Computed values

r2SCAN meta-GGA predicts that FeNi₂MgN (space group P4/mmm) has a density of 6.295 g/cm³, a mean distance to the nearest neighbour of 2.060 Å, a lattice constant a of 3.856 Å, a lattice constant c of 3.753 Å and a mean distance from the Mg site to its 12 nearest neighbours of 2.702 Å. DFT-LDA gives Al₄PAs₂Sb (space group R3m) a volume of 23.5 Å³/atom.